## hydroxylated α-cristobalite SiO$_{2}$(101) (single silanols, 4.9 OH/nm²), C atom (in C9H17N2O3Zr; bonded to H, 2 C and Zr; C-C 1.42 to 1.49 Å, C-Zr 2.43 Å; one of 2 alike) of the adsorbed product of the step O-Zr(C5H5)(NMe2)2* + O3 → O-Zr(NMe2)2(C5H5O3)* (earlier: ZrCp(NMe2)3 binds at O-H and loses NMe2 as HNMe2), 0.61 nm⁻² coverage
r2SCAN on r2SCAN+rVV10 geometries results
remark: the product may have lower forms
ground-state Bader charge of C: -0.19 e
Bader charge of C with the core hole (hole charge included): -1.26 e
number of electrons gained by the adsorbate on core-hole formation from Bader analysis, which overestimates the charge transfer: 0.09
range (max − min) of C 1s shifts over like atoms in the initial-state approximation: 0.32 eV

## β-Si$_{3}$N$_{4}$(0001) surface with 6.0 NH$_{2}$ and 6.0 NH groups per nm², C atom (in a molecule with no bond to the surface; bonded to 3 H and N; one of 8 alike) of intact adsorbed Sn(NMe2)4, 0.67 nm⁻² coverage
r2SCAN on r2SCAN+rVV10 geometries results
ground-state Bader charge of C: 0.40 e
Bader charge of C with the core hole (hole charge included): -0.74 e
number of electrons gained by the adsorbate on core-hole formation from Bader analysis, which overestimates the charge transfer: 0.05
range (max − min) of C 1s shifts over like atoms in the initial-state approximation: 0.33 eV